Relaxed structures from a DFT study of B on N's site next to N on B's site in BN (P63/mmc); at the measured lattice

They can include metastable forms, forms that only their symmetry keeps from distorting, and reference structures, such as a clean host or a free molecule. Many lattices were held, and may come from another functional. Learned potentials proposed many of the starting structures, and made any amorphous part.

A supercell with the defect (84 B and 84 N atoms), relaxed in r2SCAN:
168
Lattice="-8.764 6.5056 -6.661 -8.764 6.5056 6.661 8.764 6.5056 -6.661" pbc="T T T"
B -0.398 12.54 -11.65
B -6.263 9.4 -8.329
B -3.759 9.401 -8.325
B -1.256 9.4 -8.323
B 1.248 9.4 -8.327
B 3.752 9.4 -8.328
N -5.011 10.124 -8.328
N -2.507 10.123 -8.324
N -0.004 10.123 -8.324
N 2.5 10.123 -8.329
B -5.011 11.569 -8.329
B -2.507 11.569 -8.326
B -0.004 11.569 -8.323
N -6.263 12.292 -8.328
N -3.759 12.292 -8.327
N -1.256 12.292 -8.321
B -6.263 13.737 -8.327
B -3.759 13.737 -8.326
B -1.255 13.737 -8.323
N -5.012 14.46 -8.325
N -2.507 14.46 -8.324
B -5.012 15.906 -8.323
N -6.264 16.629 -8.322
N 1.273 5.048 -4.996
N 3.814 4.997 -4.998
N -3.775 5.142 -4.995
N -1.252 5.095 -4.995
N -6.317 5.212 -4.992
B 2.556 5.739 -4.997
B 5.13 5.68 -4.998
B -2.499 5.837 -4.995
B 0.021 5.789 -4.996
B -5.017 5.889 -4.993
B -7.492 6.063 -4.988
N 5.137 7.14 -4.995
N 0.036 7.232 -4.996
N 2.567 7.182 -4.996
N -9.799 7.325 -4.987
N -4.944 7.335 -4.994
N -2.467 7.282 -4.996
N -7.363 7.472 -4.988
B 1.303 7.923 -4.996
B 3.846 7.869 -4.995
B 6.393 7.901 -4.991
B -3.698 8.037 -4.996
B -1.21 7.98 -4.996
B -6.133 8.132 -4.992
B -8.629 8.15 -4.988
N 3.798 9.318 -4.994
N -1.227 9.427 -4.996
N 1.277 9.366 -4.995
N -8.688 9.545 -4.992
N -3.715 9.487 -4.997
N -6.179 9.555 -4.995
B -9.985 10.149 -4.994
B 0.026 10.122 -4.995
B 2.532 10.057 -4.994
B -7.441 10.25 -4.995
B -2.47 10.187 -4.996
B -4.947 10.258 -4.997
N -10.017 11.574 -4.996
N -2.503 11.635 -4.996
N -0.007 11.569 -4.995
N -7.484 11.67 -4.997
N -4.995 11.698 -4.997
B -8.765 12.316 -4.997
B -1.253 12.329 -4.995
B -6.261 12.422 -4.997
B -3.751 12.396 -4.996
N -8.799 13.742 -4.999
N -3.795 13.841 -4.996
N -1.283 13.776 -4.994
N -6.317 13.871 -4.997
B -10.106 14.314 -5.001
B -2.534 14.529 -4.995
B -7.604 14.573 -4.999
B -5.062 14.58 -4.996
N -10.184 15.695 -5.004
N -5.105 16.028 -4.995
N -7.693 16.059 -4.998
B -9.099 16.588 -5.001
B -6.391 16.769 -4.995
N -9.814 17.875 -5
B -2.508 2.894 -1.667
B -0.004 2.894 -1.668
N -3.76 3.617 -1.668
N -1.256 3.617 -1.668
N 1.249 3.618 -1.668
B -6.265 5.063 -1.666
B -3.76 5.063 -1.669
B -1.256 5.063 -1.67
B 1.249 5.063 -1.669
N -7.516 5.787 -1.662
N -5.012 5.786 -1.668
N -2.508 5.786 -1.671
N -0.004 5.786 -1.669
B -7.515 7.232 -1.661
B -5.012 7.232 -1.666
B -2.508 7.231 -1.671
B -0.004 7.231 -1.669
N -8.767 7.955 -1.66
N -6.263 7.955 -1.661
N -3.759 7.955 -1.669
N -1.256 7.954 -1.672
N 1.248 7.955 -1.666
B -11.271 9.4 -1.661
B -8.767 9.4 -1.66
B -6.263 9.401 -1.662
B -3.759 9.401 -1.668
B -1.256 9.4 -1.671
B 1.248 9.4 -1.665
N -12.524 10.123 -1.66
N -10.019 10.123 -1.661
N -7.515 10.123 -1.661
N -5.011 10.124 -1.664
N -2.507 10.123 -1.67
N -0.004 10.123 -1.668
B -15.029 11.569 -1.662
B -12.524 11.568 -1.66
B -10.02 11.568 -1.661
B -7.515 11.569 -1.662
B -5.011 11.569 -1.663
B -2.507 11.569 -1.666
B -0.005 11.569 -1.668
N -13.776 12.291 -1.661
N -11.272 12.291 -1.66
N -8.768 12.292 -1.662
N -6.263 12.292 -1.664
N -3.759 12.292 -1.665
N -1.256 12.292 -1.67
B -13.776 13.737 -1.664
B -11.272 13.737 -1.661
B -8.768 13.737 -1.663
B -6.263 13.737 -1.665
B -3.759 13.737 -1.665
B -1.256 13.737 -1.666
N -15.027 14.461 -1.667
N -12.523 14.46 -1.663
N -10.02 14.46 -1.661
N -7.516 14.46 -1.665
N -5.012 14.46 -1.666
N -2.508 14.46 -1.665
N -2.442 2.851 1.668
B -3.724 3.538 1.667
N -6.276 4.996 1.667
N -3.775 4.975 1.666
B -5.036 5.698 1.666
B -2.543 5.705 1.664
B -7.521 5.758 1.667
N -5.079 7.133 1.665
N -2.589 7.117 1.661
N -7.551 7.207 1.667
B -3.844 7.825 1.662
B -6.305 7.907 1.666
B -8.792 7.965 1.667
N -3.89 9.245 1.66
N -8.8 9.412 1.667
N -6.313 9.357 1.665
N -11.317 9.466 1.667
B -2.656 9.88 1.658
B -7.541 10.109 1.666
B -5.062 10.055 1.663
B -12.579 10.205 1.666
B -10.046 10.158 1.667
N -2.48 11.273 1.658
N -7.516 5.786 4.995
B -7.516 7.232 4.994
N -8.767 7.955 4.994
